Simulation summary

According to DFT-r2SCAN, BePd6Sc2 [Fm-3m] has a formation energy from the elements of -0.83 eV atom⁻¹.
At the DFT-r2SCAN level, Au2Ba2Ir [Cmcm] shows a formation energy from the elements of -0.44 eV atom⁻¹.
At the DFT-r2SCAN level, the (10-10) surface plane of N3Y2Zr [P63/mmc] shows a work function Φ of 2.83 eV.
According to DFT-r2SCAN, O17Ta14 [I4/mmm] has an incompressibility of 177 GPa.
According to DFT-r2SCAN, Al14Ga8Li7Mg2MnN31Sr8 [P1] has a formation energy from the elements of -1.07 eV atom⁻¹.
According to DFT-r2SCAN, the (11-21) surface plane of Ga2Lu3O18ScSr9 [P-3c1] (remark: may be polar) has a surface energy of 1.29 J m-2.
According to r2SCAN, against HSE06's band edges, N replacing O in As5O12Y3 [R3] has an acceptor energy level EA measured from the top of the valence band of 1.59 eV and a depth of the deepest nitrogen defect level of 1.59 eV.
At the DFT-r2SCAN level, AlCu6Ni10W [Pmm2] shows a volume per atom of 11.2 Å³/atom.